Computed values

scalar-relativistic CCSD(T) predicts that the Na–Sc pair (neutral atoms, isolated) (lowest potential curve found, separated-atom asymptote set to zero) (remark: not checked against measurements) has a potential energy of interaction with the atoms 2.6 Å apart of 0.545 eV and a potential energy of interaction with the atoms 2.8 Å apart of 0.196 eV.